First-principles data

r2SCAN+rVV10 with independent particles and r2SCAN+rVV10's gap run on bismuth selenobromide (BiSeBr) in Pmn21 finished: electronic permittivity by independent particles = 9.87, spread of the onset of absorption between polarisations = 0.28 eV